First-principles data

Formula; Symmetry; System; Method; Remark; Spacing of the Ta-Ta neighbours stretched most by the load at 7.5% strain in tension [Å]
tantalum metal (Ta); Im-3m, No. 229; in tension along [110], other stresses relaxed; DFT-r2SCAN; past the first instability in r2SCAN; 2.970